Calculated properties

PET-OMAD-S (machine-learned potential) predicts that orthorhombic BeHgZnS<sub>3</sub> (Imm2) (+1.5% biaxial strain in (100), no Poisson relaxation) has a ΔE vs. the undeformed cell of 4.637 meV atom⁻¹ and an average in-plane stress (σ<sub>xx</sub> + σ<sub>yy</sub>)/2 (tensile > 0) of 2.520 GPa.